Measurements on unstrained CdSe (zincblende, F-43m) find a zone-centre TO phonon of 169 cm⁻¹ (300 K). Calculations on zinc blende CdSe (+1.5% (111) biaxial strain) with DFT-r2SCAN (remark: without LO-TO splitting) yield an ω_max(Γ) of 159 1/cm.